According to transition-state theory on rev-vdW-DF2//r2SCAN+rVV10, (cyclopentadienyl)tris(dimethylamido)hafnium adsorbed on a full inhibitor layer of butylamine (bound by BuNH2 → C4H10N* + ½ H2; 2.5 per nm²) on bare Ru(0001) (1.57 nm² cell, gas at 10 Pa) (remark: not checked against measurements; with estimated vibrations) has a log10(θ) at adsorption-desorption equilibrium for the intact molecule, 250 °C, reactions ignored of -9.1.
At the transition-state theory on r2SCAN+rVV10 level, methylsilane adsorbed on amorphous HfO2 with 6.7 OH per nm² (1.19 nm² cell, gas at 10 Pa) (remark: not checked against measurements; one patch of a glass that a learned potential made) shows a log10(θ) at adsorption-desorption equilibrium for the intact molecule, 250 °C, reactions ignored of -6.4.
At the transition-state theory on rev-vdW-DF2//r2SCAN+rVV10 level, tricarbonyl(cycloheptatriene)molybdenum adsorbed on a full inhibitor layer of (dimethylamino)trimethylsilane (bound by SiMe3(NMe2) → SiC5H14N* + ½ H2; 2.0 per nm²) on Mo (110), bare (supercell area 1.54 nm², p_gas = 10 Pa) (remark: not checked against measurements; it binds more strongly between the inhibitors; with estimated vibrations) shows a log10(θ) at adsorption-desorption equilibrium for the intact molecule, 250 °C, reactions ignored of -10.1.
According to transition-state theory on optB88-vdW//r2SCAN+rVV10, bis(ethylcyclopentadienyl)ruthenium adsorbed on methylated amorphous SiO2 (a model of SiOCH), with 2.8 Si-CH3 and 1.4 OH per nm² (1.45 nm² cell, gas at 10 Pa) (remark: not checked against measurements; one patch of a glass that a learned potential made; the slab may have a lower form) has a log10(θ) at adsorption-desorption equilibrium for the intact molecule, 250 °C, reactions ignored of -3.6.
According to transition-state theory on rev-vdW-DF2//r2SCAN+rVV10, H2O adsorbed on a full inhibitor layer of methanesulfonic acid (bound by MeSO3H → CH3SO3* + ½ H2; 6.1 per nm²) on W (110), bare (supercell area 1.48 nm², p_gas = 10 Pa) (remark: r2SCAN+rVV10 missed its lab check on layers' densities and losses; includes a rearrangement of the surface) has a log10(θ) at adsorption-desorption equilibrium for the intact molecule, 250 °C, reactions ignored of -0.1.
At the transition-state theory on optB88-vdW//r2SCAN+rVV10 level, methoxo(methyl)bis(methylcyclopentadienyl)hafnium adsorbed on a full inhibitor layer of ethanol (bound by EtOH → C2H5O* + ½ H2; 4.7 per nm²) on Cu (111), bare (supercell area 1.48 nm², p_gas = 10 Pa) (remark: not checked against measurements; with estimated vibrations) shows a log10(θ) at adsorption-desorption equilibrium for the intact molecule, 250 °C, reactions ignored of -7.6.
According to transition-state theory on optB88-vdW//r2SCAN+rVV10, bis(cyclopentadienyl)ruthenium adsorbed on a full inhibitor layer of 3-hexyne (bound by hexyne → C6H9* + ½ H2; 2.8 per nm²) on bare TiN(100) (1.78 nm² cell, gas at 10 Pa) (remark: not checked against measurements; its electronic state is in doubt; with estimated vibrations) has a log10(θ) at adsorption-desorption equilibrium for the intact molecule, 250 °C, reactions ignored of -5.7.
According to transition-state theory on optB88-vdW//r2SCAN+rVV10, MoOF4 adsorbed on a full inhibitor layer of acetylacetone (enol) (bound by Hacac + NH2* → C5H7O2* + NH3; 3.4 per nm²) on amorphous Si3N4 surface with 4.3 NH2 nm⁻² and 4.3 NH nm⁻² (supercell area 1.16 nm², p_gas = 10 Pa) (remark: not checked against measurements; one patch of a glass that a learned potential made; the slab has a lower form; with estimated vibrations) has a log10(θ) at adsorption-desorption equilibrium for the intact molecule, 400 °C, reactions ignored of -2.9.
At the transition-state theory on HSE06-D3(BJ)//r2SCAN+rVV10 level, bis(ethylcyclopentadienyl)ruthenium adsorbed on a full inhibitor layer of butanethiol (bound by BuSH + OH* → C4H9S* + H2O; 2.7 per nm²) on amorphous TiO2 surface bearing 4.1 OH groups per nm² (supercell area 1.46 nm², p_gas = 10 Pa) (remark: not checked against measurements; one patch of a glass that a learned potential made; with estimated vibrations) shows a log10(θ) at adsorption-desorption equilibrium for the intact molecule, 250 °C, reactions ignored of -6.2.
At the transition-state theory on rev-vdW-DF2//r2SCAN+rVV10 level, tricarbonyl(2,3-dimethylbutadiene)ruthenium adsorbed on amorphous MoO3 with 4.1 OH per nm² (a model of molybdenum's native oxide) (1.46 nm² cell, gas at 10 Pa) (remark: not checked against measurements; an electron probably moves on adsorption; one patch of a glass that a learned potential made) shows a log10(θ) at adsorption-desorption equilibrium for the intact molecule, 250 °C, reactions ignored of -7.9.
At the transition-state theory on HSE06-D3(BJ)//r2SCAN+rVV10 level, trichloro(cyclopentadienyl)hafnium adsorbed on amorphous WO3 with 4.1 × 10¹⁴ OH/cm² (model of W native oxide) (supercell area 1.46 nm², p_gas = 10 Pa) (remark: not checked against measurements; one patch of a glass that a learned potential made) shows a log10(θ) at adsorption-desorption equilibrium for the intact molecule, 250 °C, reactions ignored of -2.2.
At the transition-state theory on r2SCAN+rVV10 level, bis(ethylcyclopentadienyl)ruthenium adsorbed on a full inhibitor layer of ethanol (bound by EtOH + OH* → C2H5O* + H2O; 5.4 per nm²), less one molecule per cell, on amorphous Al2O3 surface bearing 7.2 OH groups per nm² (supercell area 1.11 nm², p_gas = 10 Pa) (remark: not checked against measurements; one patch of a glass that a learned potential made; the slab has a lower form; with estimated vibrations) shows a log10(θ) at adsorption-desorption equilibrium for the intact molecule, 250 °C, reactions ignored of -6.9.
According to transition-state theory on ωB97M-V//r2SCAN+rVV10, dimethylbis(methylcyclopentadienyl)hafnium adsorbed on AlN(0001) with 0.75 ML NH2 + 0.25 ML NH3 on the surface Al atoms (supercell area 1.00 nm², p_gas = 10 Pa) (remark: not checked against measurements; the polar slab has an unscreened field) has a log10(θ) at adsorption-desorption equilibrium for the intact molecule, 250 °C, reactions ignored of -6.4.
According to transition-state theory on ωB97M-V//r2SCAN+rVV10, bis(ethylcyclopentadienyl)ruthenium adsorbed on amorphous Si2N2O with 1.7 NH2, 3.4 OH and 3.4 NH per nm² (1.18 nm² cell, gas at 10 Pa) (remark: not checked against measurements; one patch of a glass that a learned potential made; the slab has a lower form) has a log10(θ) at adsorption-desorption equilibrium for the intact molecule, 250 °C, reactions ignored of -4.3.
According to transition-state theory on HSE06-D3(BJ)//r2SCAN+rVV10, bis(ethylcyclopentadienyl)ruthenium adsorbed on a full inhibitor layer of acetylacetone (enol) (bound by Hacac + OH* → C5H7O2* + H2O; 2.8 per nm²) on Cu2O(100) with 5.6 bridging OH per nm² (a model of copper's native oxide) (1.43 nm² cell, gas at 10 Pa) (remark: not checked against measurements; with estimated vibrations) has a log10(θ) at adsorption-desorption equilibrium for the intact molecule, 250 °C, reactions ignored of -8.5.
At the transition-state theory on r2SCAN+rVV10 level, HfCl4 adsorbed on a full inhibitor layer of butylphosphonic acid (bound by BuPO3H2 + OH* → PC4H10O3* + H2O; 4.5 per nm²) on hydroxylated m-ZrO2(-111) with 4.5 × 10¹⁴ bridging OH/cm² (supercell area 1.33 nm², p_gas = 10 Pa) (remark: not checked against measurements; the reference layer relaxed to a lower form; with estimated vibrations) shows a log10(θ) at adsorption-desorption equilibrium for the intact molecule, 250 °C, reactions ignored of -0.7.